DFT results

formula & case & theory & remark & (+3/+1) charge transition level above the VBM of InAs [eV] & (+2/+1) charge transition level above the VBM of InAs [eV] & (+1/0) charge transition level above the VBM of InAs [eV] \\
\hline
In vacancy in the interface region of HfO$_2$ on In-terminated InAs(001) & 6.7 Å into the InAs from interface 2, the lower cation-terminated (001) face of InAs against HfO2, at a site bonded to 4 As & TASK & one site in one model; one charge is only metastable; the defect moves or rebonds away from this site; the same calculation in HSE06 missed its lab check & -0.17 & -0.62 & 0.74 \\